Simulation summary

At the GGA-PBEsol level, WCr in Imma shows a formation energy of 0.07 eV/atom.
At the SCAN+rVV10 level, TaNbPd in P4/nmm (remark: doubtful: it includes the strain energy of another functional's geometry) shows a formation energy of -0.28 eV/atom.
According to SCAN, strontium thioaluminate in I422 has a formation energy of -1.72 eV/atom.
According to WC, CsNa2TaSeS3 in Cm (remark: doubtful: it includes the strain energy of another functional's geometry) has a formation energy of -1.15 eV/atom.
At the r²SCAN+rVV10 level, CaGa2AsPO7 in R3 (remark: doubtful: it includes the strain energy of another functional's geometry) shows a formation energy of -2.14 eV/atom.
According to PET-OMAD-S (machine-learned potential), Ba3Zn2P4 in C2/m has a formation energy of -0.86 eV/atom.
At the GGA-PBEsol level, HfPd2Au in P4/mmm shows a formation energy of -0.67 eV/atom.
According to HSE, Zr2Al2Si2C5 in R-3m has a formation energy of -0.40 eV/atom.
According to HSE, FeCoPd2AsP in I2_12_12_1 has a formation energy of -0.21 eV/atom.
At the MACE-MPA-0 (machine-learned potential) level, IrNi5 in P-62m shows a formation energy of 0.01 eV/atom.
At the HSE level, AgInS2O8 in C2/m shows a formation energy of -1.44 eV/atom.
According to PET-OMat-S+D3(BJ) (machine-learned potential), Cs2AgAuCl2Br4 in I4/mmm has a formation energy of -1.22 eV/atom.
According to BLYP, NiGaSi2O6 in R3 (remark: doubtful: it includes the strain energy of another functional's geometry) has a formation energy of -1.83 eV/atom.
According to LAK, La3InGa in Fmmm (remark: doubtful: it includes the strain energy of another functional's geometry) has a formation energy of -0.55 eV/atom.
According to HSE, Be3ZnTe3S in R3m has a formation energy of -0.58 eV/atom.
At the GGA-PBEsol level, Hf3RhCo2Al3 in P-62m shows a formation energy of -0.66 eV/atom.
At the rVV10 level, Ta2Ru3Rh3 in Pm shows a formation energy of -0.38 eV/atom.
At the SevenNet-l3i5 (machine-learned potential) level, La2Y2BiSb in Imma shows a formation energy of -0.81 eV/atom.
According to GGA-PBEsol, La4N2SSe2 in C2/m has a formation energy of -1.92 eV/atom.
At the vdW-DF-C09 level, TiZn3 in P6_3/mmc shows a formation energy of -0.21 eV/atom.
At the HSE level, D019 Ti3Sn in P6_3/mmc (remark: doubtful: it includes the strain energy of another functional's geometry) shows a formation energy of -0.31 eV/atom.
At the GGA-PBEsol level, Rh5Cu in C2/m shows a formation energy of 0.07 eV/atom.
According to PET-MAD-S 1.6 (machine-learned potential), Sr2CuGa in R3m has a formation energy of -0.30 eV/atom.
According to GGA-PBEsol, Ti6Al2O in P-3m1 has a formation energy of -0.89 eV/atom.